First-principles data

Formula & Space group & Theory & Result \\
\hline
LiCsAs & C2/m & HSE06 & calculated minimum direct energy gap 1.79 eV; calculated band gap in the presence of spin-orbit coupling 1.25 eV \\
Ca$_3$P$_2$O$_8$ & P2$_1$/c & r²SCAN & calculated minimum direct energy gap 5.24 eV \\